Calculated properties

| formula | theory | plasma frequency [eV] | RMS Fermi velocity [×10⁵ m/s] | figure of merit ρ0λ [×10⁻¹⁶ Ω m²] | lowest free-carrier plasma energy [eV] | largest principal plasma frequency [eV] | ρλ product along the best axis [×10⁻¹⁶ Ω m²] |
|---|---|---|---|---|---|---|---|
| tetragonal Ni2BaP4 | r2SCAN | 3.54 | 4.78 | 19.8 | 3.36 | 3.63 | 19.3 |